DFT results

r²SCAN predicts that the tantalum ruthenium boride TaRu3B in #221 has a net spin moment of 0.00 μ_B/atom.
Eliashberg theory (on r2SCAN's linear response, with PBEsol's spin-orbit correction) gives Ge2Te3 in #166 (spin-orbit: if heavy) a superconducting T_c within the isotropic approximation to Eliashberg theory of 5.2 K, an anisotropic Eliashberg Tc with the r2SCAN functional (incl. SOC correction, if any) of 5.4 K, an EPC constant λ of 1.03, a logarithmic average phonon frequency ω_log in r2SCAN, including any spin-orbit correction of 7.2 meV, a linear specific heat coefficient γ_el (r2SCAN, incl. any SOC correction) of 14.55 mJ/(mol K²) and a r2SCAN London penetration depth λ_L in the clean limit, including any SOC correction of 72 nm.
r2SCAN+rVV10 predicts that the magnesium hydride MgH2 in #164 (temperature: 300) has a lattice contribution to the c-axis thermal conductivity at 300 K from Boltzmann transport theory at the r2SCAN level of 3.84 W m⁻¹ K⁻¹.
r2SCAN, of the electrons alone, at long wavelengths gives CaAlO(BO3) in #66 a n_max − n_min of 0.043 and an index of refraction (n) of 1.596.